When hydroxylated α-quartz SiO<sub>2</sub>(0001) with 9.7 geminal silanols per nm² (periodic surface cell, 1.44 nm² in area) is calculated with r²SCAN+rVV10, the E<sub>v</sub> of the slab's upper half relative to E<sub>vac</sub> is -8.38 eV and the LUMO level of the upper half of the slab relative to vacuum is -1.91 eV.
We ran r²SCAN+rVV10 on regular network Hf-O bond near the interface of a-InGa<sub>3</sub>Zn<sub>2</sub>O<sub>8</sub> with an a-HfO<sub>2</sub> overlayer (1.6 Å into the amorphous HfO2 from interface 2, total charge 0, reaction: Hf-O + HF → Hf-F + H-O) (remark: one path at one site in one model; a doubtful saddle; no saddle lies above both ends; more than one step, with one saddle converged; not checked against measurements) and found that its back-reaction barrier, E<sub>b</sub>,rev is 1.10 eV.
When a vertical stack of monolayer PtS<sub>2</sub> (top) and polar monolayer CuInP<sub>2</sub>S<sub>6</sub> (bottom) (√3×√3/1×1 supercell, twist angle 30°, polar layer strained to match, its polarization pointing toward PtS<sub>2</sub>, which is on its Cu side) is calculated with optB86b-vdW (remark: not checked against measurements), the conduction band offset of PtS<sub>2</sub> relative to the polar layer is -0.617 eV and the conduction band minimum of PtS<sub>2</sub> relative to the vacuum level below the polar layer is -5.227 eV.
We ran vdW-DF2 on atomic Cl adsorbed on TiN(111), with a full layer of NH in the places of the next N (coverage 1.08 per nm²) (remark: not checked against measurements; an idealized termination) and found that its E<sub>ads</sub> (negative for stable adsorption) is -2.63 eV and its energy of adsorption from half an isolated Cl<sub>2</sub> molecule is -1.49 eV.
We ran CCSD(T)//PBE0-D3(BJ) on the gas-phase reaction Mg(EtCp)2 → Mg(EtCp) + EtCp (remark: not checked against measurements) and found that its bond-breaking enthalpy at 298 K is 336.7 kJ/mol.
When a Ga atom (bonded to 4 O at 1.82 to 1.92 Å) (the lower in coupling of 2 such) in amorphous indium gallium oxide with an atomic In:Ga ratio of 1:2 (pristine, quenched model 2) is calculated with HSE06 on r²SCAN geometries (remark: such values missed their lab check; a learned potential made the glass), the quadrupole interaction constant C_Q of the ⁷¹Ga nucleus is -12.8 MHz.
We ran r²SCAN+rVV10 on the reaction Ga* + F* + HCl(g) → GaCl* + HF(g) at a top Ga atom (originally bonded to 5 F) on fivefold-coordinated site on GaF<sub>3</sub>(01-12) (periodic surface cell, 2.01 nm² in area) (remark: not checked against measurements; a state may be metastable) and found that its ligand uptake energy (negative = exothermic) is -0.05 eV.
When N on O's site in amorphous In-Ga-Zn oxide (In:Ga:Zn = 1:1:4) (Fermi level at the conduction band minimum, against ½N2 and ½O2) is calculated with HSE (remark: a learned potential made the glass; not checked against measurements, and a related check on crystals missed; a single hole may be bound too weakly), the standard deviation of the site-dependent formation energy for the charge state q = 0 is 0.18 eV.
When an O atom (bonded to 3 Ga; 2.88 Å from the defect) at interstitial H (charge +1; as a hydroxyl; nearest metals Ga at 2.3 Å, Ga at 2.4 Å, Ga at 2.4 Å, Ga at 2.8 Å and Ga at 3.0 Å) in Ga<sub>2</sub>O<sub>3</sub> in the amorphous state is calculated with r²SCAN (remark: not checked against measurements; a learned potential made the glass; without the cell's charged background, about 0.2 eV higher per unit of positive charge; with the core hole its sign may differ), the initial-state ΔBE(O 1s) vs. the O mean in the defect-free film is 0.01 eV and the initial-state contribution to the O 1s binding energy shift, referenced to the same atom with no defect present is 0.12 eV.
We ran r²SCAN with semicore states on an O atom (bonded to 1 In, 1 Ga and 1 Zn at 1.82 to 2.08 Å) in In-Ga-Zn oxide (amorphous, 1:1:2 metal atomic ratio) (pristine, quenched model 1) (remark: such values missed their lab check; a learned potential made the glass) and found that its ¹⁷O quadrupolar coupling constant C_Q is 4.87 MHz.
When O adatom on a bare W(110) slab (areal density of adsorbates: 0.88 nm⁻²) is calculated with r²SCAN+rVV10, the d<sub>min</sub>(O_ads-W_surf) is 2.05 Å.
When Ta at the (10-13)[1-210] symmetric tilt grain boundary in hcp Ru (occupying Ru lattice sites, 4.5 solutes per nm²) is calculated with PBEsol + Landauer transport (remark: the same calculation in r2SCAN missed its lab check on pure metals' clean boundaries; may not be converged), the solute-induced increase in specific grain boundary resistance is 0.172 fΩ m², the specific resistance is 0.493 fΩ m², the average electron reflection coefficient is 46.3 % and the Landauer G/A is 0.9392 ×10¹⁵ S/m².
We ran transition-state theory on r²SCAN+rVV10 on the reaction SiH3CH3(g) → SiH2CH3* + H* (dissociative adsorption) at the two atoms of one dimer (bare Ge and bare Ge) on otherwise H-saturated Si(001)(2×1) (slab model with a 2.36 nm² lateral cell) (remark: this method missed its lab check on barriers) and found that its log10(rate/s⁻¹) per free site from the gas at 1 Torr, 400 °C is 1.2, its log10(rate/s⁻¹) per free site from the gas at 1 Torr, 600 °C is 1.4, its log10(rate/s⁻¹) per free site from the gas at 1 Torr, 800 °C is 1.6, its log10(rate/s⁻¹) per free site from the gas at 1 Torr, 1000 °C is 1.7, its log10[k(400 °C)/s⁻¹], starting from the adsorbed state is 8.5 and its log10[k(600 °C)/s⁻¹], starting from the adsorbed state is 9.3.
We ran HSE on an O vacancy (charge +1; the missing O was bonded to 2 In and 2 Ga; nearest metals Ga at 1.9 Å, In at 2.1 Å, Ga at 2.5 Å, In at 2.6 Å and Ga at 3.4 Å) in low-density amorphous InGaZnO<sub>4</sub> (5.53 g/cm³) (remark: not checked against measurements; a learned potential made the glass) and found that its excess energy over the mean of the next higher and next lower charge states (positive means never the ground state) is 0.24 eV.
We ran LDA on anatase-phase TiO<sub>2</sub> with 1 Ti replaced by P and 1 O replaced by N in a cell of 8 formula units (most stable of the configurations tested, unstressed, P1 space group, axes in the ideal anatase setting with a ≤ b) (remark: not checked against measurements; includes local shifts around the defects) and found that its average polar displacement of Ti along a is 0.065 Å, its mean Ti polar displacement along the b axis is 0.001 Å and its average Ti polar off-centering along c is 0.045 Å.
When *CH<sub>2</sub>CH(CH<sub>2</sub>)O → *CH<sub>2</sub>CH(CH)O + *H over Mo(111) is calculated with harmonic transition-state theory on rev-vdW-DF2 (remark: this method missed its lab check on barriers), the log10 of the forward rate constant in s⁻¹ at 200 °C is 6.8, the log10 of the forward rate constant in s⁻¹ at 300 °C is 7.8, the log10 of the forward rate constant in s⁻¹ at 400 °C is 8.6 and the log10(k<sub>rev</sub>/s⁻¹) at 300 °C, per site at unit coverages is 4.8.
We ran PBE0-D3(BJ) on the gas-phase reaction SiMe3(iPr-amd) → SiMe3 + iPr-amd (iPr-amd: N,N'-diisopropylacetamidinato) (remark: not checked against measurements) and found that its bond-breaking enthalpy at 298 K is 364.7 kJ/mol and its reaction entropy at a temperature of 298 K and a pressure of 1 bar is 212 J/(mol K).
When a Ge-on-N substitution in beta-silicon nitride (charge 0, spin 1/2, on the N site with 3 Si at a mean 1.73 Å, about C3h symmetry, nucleus: Si with 4 N at 1.71 to 1.74 Å, 3.98 Å from the atom with the most spin, mean of 6 alike) is calculated with DD-PBE0 on HSE06 geometries (remark: this charge is never the stable one; the isotropic part lacks core polarization), the Si-29 contact hyperfine constant is -2.37 MHz and the ²⁹Si anisotropic HFCC A<sub>aniso</sub> (A∥ = A<sub>iso</sub> + 2A_aniso) is -0.21 MHz.
We ran scalar-relativistic LDA on the manganese–thallium neutral-atom pair in isolation (lowest electronic state found, relative to the separated-atom limit) (remark: not checked against measurements; lacks spin-orbit coupling, which matters here) and found that its interaction potential at an internuclear distance of 1.6 Å is 13.92 eV, its interaction potential at an internuclear distance of 1.8 Å is 4.871 eV, its interaction potential at an internuclear distance of 2 Å is 1.063 eV, its interaction potential at an internuclear distance of 2.2 Å is -0.518 eV, its interaction potential at an internuclear distance of 2.4 Å is -1.305 eV and its interaction potential at an internuclear distance of 2.6 Å is -1.563 eV.
We ran HSE on an As-on-N substitution in wurtzite aluminum nitride (charge +1, spin 1/2, about C3v symmetry, nucleus: Al with 4 N at 1.86 to 1.93 Å, 4.77 Å from the atom with the most spin, mean of 3 alike) (remark: the sign means little, as η is near 1) and found that its e²qQ/h of ²⁷Al is -5.94 MHz and its asymmetry parameter η is 0.96.
We ran ωB97M-V/SMD//B3LYP-D4 on the third intermediate in the aqueous cleavage of the Si-N bond of Si(NH2)3-NHSi(CH3)3 (a cluster model of SiCN) by HF2⁻ (3 further explicit waters, etchant at 1 mol/L, associative path; at this point: adduct) and found that its Wiberg bond order between the central Si and the leaving N is 0.40, its IAO-derived charge of the silicon center is 1.76 e, its IAO atomic charge on the departing N atom is -0.94 e and its Wiberg index of the Si–F bond just formed is 0.47.
We ran DD-RSH-CAM on a P-on-Zn substitution in cubic zinc selenide and found that its nearest-neighbour P–Se distance, charge state 0 is 2.38 Å, its Δr(P) from the lattice site, q = 0 is 0.84 Å, its nearest-neighbour P–Zn distance, charge state -1 is 2.41 Å, its Δr(P) from the lattice site, q = -1 is 0.89 Å, its nearest-neighbour P–Zn distance, charge state -2 is 2.37 Å and its Δr(P) from the lattice site, q = -2 is 1.50 Å.
When tetragonal (P42/nmc) ZrO<sub>2</sub>:Mg with Mg at a cation-site fraction of 3.12% and compensating V_O at an O-site fraction of 1.56% (no applied stress, one SQS realization with cell contents Zr<sub>31</sub>MgO<sub>63</sub>) is calculated with GGA-PBEsol (remark: the same calculation in r2SCAN+rVV10 missed its lab check), the energy relative to the polar orthorhombic Pca2_1 phase is 15.1 meV per formula unit.
When a La-on-Al substitution in corundum (alumina) (charge +2, spin 1, about C1 symmetry, nucleus: Al with 6 O at 1.84 to 1.98 Å, 1.88 Å from the atom with the most spin) is calculated with DD-PBE0 on HSE06 geometries, the site spin magnetisation (Voronoi-cell integration) is -0.005 electrons.
We ran HSE06 on r²SCAN geometries on an O atom (neighbours Zn at 1.94 Å (which has 4 O), Ga at 2.00 Å (5 O), In at 2.24 Å (5 O), In at 2.26 Å (5 O); 2.63 Å from the defect) at interstitial H (charge 0; as H on metal; nearest metals Zn at 1.7 Å, Zn at 1.8 Å, In at 2.9 Å, In at 3.3 Å and In at 3.5 Å) in In-Ga-Zn oxide (amorphous, 2:1:2 metal atomic ratio) (remark: a learned potential made the glass; the structure isn't a minimum in HSE06; this form is never the stable one in HSE06) and found that its one-third of the trace of the ¹⁷O hyperfine tensor is -21.3 MHz, its smallest-magnitude ¹⁷O A-tensor principal component is -6.1 MHz, its principal ¹⁷O hyperfine coupling constant of intermediate magnitude is -6.4 MHz and its ¹⁷O HFC tensor principal value of greatest magnitude is -51.5 MHz.
We ran r²SCAN with semicore states on an O atom (bonded to 2 Ga and 2 Zn at 1.89 to 2.17 Å) in In-Ga-Zn oxide (amorphous, 1:3:6 metal atomic ratio) (pristine, quenched model 2) (remark: such values missed their lab check; a learned potential made the glass) and found that its ¹⁷O quadrupolar coupling constant C_Q is -2.51 MHz.
We ran r²SCAN+rVV10 on rescaled rev-vdW-DF2 geometries on Mg substituting for one Nb atom at a depth of 0.7 Å in Si-terminated NbSi<sub>2</sub>(10-12) (remark: the same calculation in rev-vdW-DF2 missed its lab check on pure metals) and found that its ΔE<sub>sub</sub> (Mg from Mg(s), Nb to Nb(s)) is 1.00 eV and its ΔE<sub>seg</sub> (this site minus the equivalent site at 4.1 Å depth) is -2.11 eV.
When a Si vacancy near the interface of SiO2 on 4H-SiC(11-20) (4-fold C-coordinated site in 4H-SiC, 5.3 Å away from interface 2) is calculated with HSE (remark: one site in one model; this method missed its lab check), the optical charge-transition level from charge -1 to -2, relative to the 4H-SiC VBM is 2.77 eV, the E<sub>rel</sub> (q: -1 → -2, after the vertical transition) is 0.38 eV, the optical charge-transition level from charge -2 to -1, relative to the 4H-SiC VBM is 2.03 eV, the E<sub>rel</sub> (q: -2 → -1, after the vertical transition) is 0.35 eV and the configuration coordinate displacement ΔQ for the -1/-2 transition is 1.0 amu^½ Å.
We ran rev-vdW-DF2//r²SCAN+rVV10 on the reaction HfCl4 → HfCl3* + Cl* (dissociative adsorption) on bare monoclinic ZrO2(-111) (1.33 nm² cell) (remark: r2SCAN+rVV10 missed its lab check on barriers; a lower path may exist) and found that its activation energy with respect to the adsorbed reactant is 0.77 eV, its apparent activation energy (TS relative to the separated reactants) is -2.10 eV and its reverse barrier height E<sub>b</sub>,rev is 0.46 eV.
When the etch step (*Si)2(*SiH)Si(NH2) + H2O(g) → (*Si)2Si(NH2)(OH) + *SiH2 (H2O breaking the Si-Si dimer bond) on hydrogen-passivated Si(100)-2×1 surface with one hydrogen atom on each dimer atom (simulation box with 1.18 nm² in-plane area) is calculated with HSE06-D3(BJ)//r²SCAN+rVV10 with a ωB97M-V cluster correction (remark: r2SCAN+rVV10 missed its lab check on barriers), the reaction barrier measured from the adsorbed initial state is 1.35 eV, the E(TS) − E(separated reactants) is 1.05 eV and the back-reaction barrier is 2.16 eV.
We ran HSE06 on r²SCAN geometries on a Ga atom (neighbours O at 1.82, 1.83, 1.86 and 1.94 Å; nearest metal In at 2.91 Å; 2.67 Å from the defect) at interstitial H (charge +1; as a hydroxyl; nearest metals Zn at 2.4 Å, In at 2.6 Å, Ga at 2.7 Å, In at 3.1 Å and In at 3.1 Å) in In-Ga-Zn oxide (amorphous, 3:1:1 metal atomic ratio) (remark: such values missed their lab check; a learned potential made the glass) and found that its quadrupole interaction constant C_Q of the ⁷¹Ga nucleus is -22.1 MHz and its electric field gradient asymmetry parameter is 0.79.
We ran harmonic transition-state theory on r²SCAN+rVV10//rev-vdW-DF2 on the reaction TiCpCl3* + H* → TiCpCl2* + HCl* on Al-terminated γ-TiAl(110) (remark: the same calculation in rev-vdW-DF2 missed its lab check on barriers; the energy of spin polarization is rev-vdW-DF2's; probably too high; only an estimate, as no saddle converged; the slab's lower magnetic state isn't used) and found that its log10 of the forward rate constant in s⁻¹ at 200 °C, per site at unit coverages is 4.5, its log10 of the forward rate constant in s⁻¹ at 300 °C, per site at unit coverages is 6.2, its log10 of the forward rate constant in s⁻¹ at 400 °C, per site at unit coverages is 7.4 and its log10(k<sub>rev</sub>/s⁻¹) at 300 °C, per site at unit coverages is 13.1.